Calculated properties

SiH3Cl* dissociation to SiH2Cl* + H* on the (111) face of Si-terminated CoSi2 carrying 0.7 diisopropyl-diazabutadiene per nm², 1.49 nm² cell, iPr-dad: 1,4-diisopropyl-1,4-diazabutadiene / RPBE//rev-vdW-DF2 (remark: the saddle is mainly another motion than the bond's breaking; the clean surface's cell may differ in width; DFT didn't follow the whole path; the clean surface's value is doubtful) / energy of the transition state less that on the clean surface, both relative to the gas 0.00 eV
MoBr4* → MoBr3* + Br* over Si-terminated Mo3Si(110) in the presence of 3.7 N(CH3)2 per nm², 1.35 nm² cell / RPBE//rev-vdW-DF2 (remark: the layer rearranges into a higher form than its reference, and a lower one may exist; the search may have missed a lower arrangement of the layer) / energy of the transition state less that on the clean surface, both relative to the gas 2.56 eV
reaction Cu(dmap)2* → Cu(CH3N(CH3)CH2CH(CH2)O)(dmap)* + H* on Al-terminated θ-CuAl2(001) precovered with 1.6 dmap per nm², 1.83 nm² cell, dmap: 1-dimethylamino-2-propoxide / rev-vdW-DF2 (remark: this method missed its lab check on clean surfaces' barriers; the surface itself rearranges; the layer rearranges into a higher form than its reference, and a lower one may exist; it binds differently on the clean surface) / energy of the transition state less that on the clean surface, both relative to the gas 1.55 eV
BH3* dissociation into BH2* + H* on the Rh(111) surface at an acac coverage of 1.9 nm⁻², 1.57 nm² cell, acac: acetylacetonate / optB88-vdW//rev-vdW-DF2 (remark: the same calculation in rev-vdW-DF2 missed its lab check on clean surfaces' barriers; the clean surface's cell may differ in width) / energy of the transition state less that on the clean surface, both relative to the gas 0.11 eV
the reaction SiH4* → SiH3* + H* on Si-terminated tetragonal MoSi2(112) precovered with 6.5 I per nm², 1.24 nm² cell / optB88-vdW//rev-vdW-DF2 (remark: the same calculation in rev-vdW-DF2 missed its lab check on clean surfaces' barriers; the layer has a lower arrangement that the search missed; the surface itself rearranges; it binds differently on the clean surface) / energy of the transition state less that on the clean surface, both relative to the gas 0.74 eV
reaction Ir(EtCp)(cod)* → Ir(cod)* + (EtCp)* on Ir(111) precovered with 5.6 CO per nm², 1.61 nm² cell, cod: 1,5-cyclooctadiene / optB88-vdW//rev-vdW-DF2 (remark: the same calculation in rev-vdW-DF2 missed its lab check on clean surfaces' barriers; the barrier may be too high, as the path starts above the reactants' lowest state; DFT didn't follow the whole path; the clean surface's value is doubtful) / energy of the transition state less that on the clean surface, both relative to the gas 0.27 eV
SiH4* dissociation to SiH3* + H* on the Ni/Si termination of NiSi(111), EtCp-precovered at 1.9 nm⁻², 1.54 nm² cell / optB88-vdW//rev-vdW-DF2 (remark: the same calculation in rev-vdW-DF2 missed its lab check on clean surfaces' barriers; the saddle has no imaginary mode on a rigid slab; the clean surface's cell may differ in width; the clean surface's value is doubtful; it binds differently on the clean surface) / energy of the transition state less that on the clean surface, both relative to the gas -0.03 eV
reaction Si2Cl6* → 2 SiCl3* on Si-terminated NiSi2(111) precovered with 7.8 Cl per nm², 1.15 nm² cell / optB88-vdW//rev-vdW-DF2 (remark: the same calculation in rev-vdW-DF2 missed its lab check on clean surfaces' barriers; only an estimate, as no saddle converged; the clean surface's value is doubtful; it binds differently on the clean surface) / energy of the transition state less that on the clean surface, both relative to the gas 2.07 eV